Calculated properties

compound & space group & theory & incompressibility [GPa] \\
\hline
In$_{5}$P$_{4}$Sb & #44 & MACE-MPA-0 (machine-learned potential) & 60 \\
HfPd2Cu & Pmmn & PET-OMAD-S (machine-learned potential) & 172 \\
CoNi2RuCu3 & Imm2 & PET-OMat-S (machine-learned potential) & 178 \\
FeCo$_{4}$Pt$_{5}$ & #47 & EAM (force field) & 231 \\
Sr6InAl & I4/mmm & GGA-PBEsol & 18 \\
Pd$_{2}$AuSn$_{4}$ & #166 & GGA-PBEsol & 98 \\
NbMnRuIr & #216 & GGA-PBEsol & 246 \\
Cd3Zn2Te5 & Cm & HSE06 & 42 \\
WPd5Pt3 & Imm2 & EAM (force field) & 233 \\
Y$_{2}$RuIn$_{3}$ & #194 & PET-MAD-S 1.6 (machine-learned potential) & 84 \\
Ni$_{5}$Ag$_{3}$ & #65 & GGA-PBEsol & 174 \\
AlB2N2P & I-4m2 & GGA-PBEsol & 216 \\
Ta$_{2}$Mo$_{4}$RuIr & #47 & GGA-PBEsol & 281 \\
CaPdGa$_{2}$Si & #5 & r²SCAN & 89 \\
Pd$_{3}$NiCu$_{2}$ & #123 & PET-OMat-S (machine-learned potential) & 158 \\
TaNi2Al2Ge & I4/mmm & GGA-PBEsol & 173 \\
Mg$_{4}$In$_{3}$Ga$_{2}$ & #12 & GGA-PBEsol & 47 \\
K$_{6}$H$_{4}$ClF & #12 & r²SCAN & 17 \\
NbAl & #129 & r²SCAN & 133 \\
Hf$_{6}$TiN$_{7}$ & #139 & MACE-MPA-0 (machine-learned potential) & 280 \\
SiGeS$_{4}$ & #88 & vdW-DF & 29 \\
In$_{3}$AlGa$_{2}$P$_{6}$ & #8 & GGA-PBEsol & 75 \\
TlNO$_{2}$ & #152 & GGA-PBEsol & 27 \\
Ga$_{2}$Al$_{3}$N$_{5}$ & #12 & GGA-PBEsol & 251 \\